Calculated properties

According to PBEsol on r2SCAN geometries, Ga on Si's site in NbSi2 (space group P6222) (rich limits set by the pure elements or spontaneous vacancies, ignoring other compounds) (remark: not checked against measurements) has a heat of solution of bulk gallium at the Nb-rich limit of -0.47 eV and a heat of solution of bulk gallium at the Si-rich limit of 0.52 eV.
At the HSE06 on r2SCAN geometries level, interstitial Bi in amorphous La<sub>2</sub>O<sub>3</sub> (charge q = +2, E<sub>F</sub> − E<sub>VBM</sub> = E<sub>g</sub>/2, mean of the per-cell minimum-energy sites) (remark: not checked against measurements; a learned potential made the glass; an electronic state is unsure; the glass settled further in some cells; this method may prefer other sites) shows an E<sub>sol</sub> (ref. free Bi atom) of -1.89 eV.